Calculated properties

gaseous Ta(iPr)F4, name: tetrafluoro(isopropyl)tantalum by binary-encounter-Bethe (BEB) theory on G0W0 levels//ωB97X-D3(BJ) (remark: not checked against measurements) → total cross section for ionization by electron impact at 12 eV 0.142 Å², total cross section for ionization by electron impact at 15 eV 0.794 Å², total cross section for ionization by electron impact at 20 eV 3.90 Å², total cross section for ionization by electron impact at 30 eV 9.32 Å², total cross section for ionization by electron impact at 50 eV 14.5 Å², total cross section for ionization by electron impact at 70 eV 16.3 Å²
gaseous Hf(CF3)Cl3, name: trichloro(trifluoromethyl)hafnium by binary-encounter-Bethe (BEB) theory on G0W0 levels//ωB97X-D3(BJ) (remark: not checked against measurements) → total cross section for ionization by electron impact at 12 eV 0.0230 Å², total cross section for ionization by electron impact at 15 eV 1.37 Å², total cross section for ionization by electron impact at 20 eV 5.32 Å², total cross section for ionization by electron impact at 30 eV 11.3 Å², total cross section for ionization by electron impact at 50 eV 16.5 Å², total cross section for ionization by electron impact at 70 eV 18.0 Å²
gaseous AlF3(SMe2), name: (dimethyl sulfide)trifluoroaluminium by binary-encounter-Bethe (BEB) theory on G0W0 levels//ωB97X-D3(BJ) (remark: not checked against measurements) → total cross section for ionization by electron impact at 12 eV 0.0628 Å², total cross section for ionization by electron impact at 15 eV 0.626 Å², total cross section for ionization by electron impact at 20 eV 3.49 Å², total cross section for ionization by electron impact at 30 eV 8.40 Å², total cross section for ionization by electron impact at 50 eV 13.0 Å², total cross section for ionization by electron impact at 70 eV 14.4 Å²
gaseous Zr(SH)4, name: tetrakis(sulfanyl)zirconium by binary-encounter-Bethe (BEB) theory on G0W0 levels//ωB97X-D3(BJ) (remark: not checked against measurements) → total cross section for ionization by electron impact at 12 eV 1.54 Å², total cross section for ionization by electron impact at 15 eV 5.10 Å², total cross section for ionization by electron impact at 20 eV 10.6 Å², total cross section for ionization by electron impact at 30 eV 17.2 Å², total cross section for ionization by electron impact at 50 eV 21.4 Å², total cross section for ionization by electron impact at 70 eV 21.6 Å²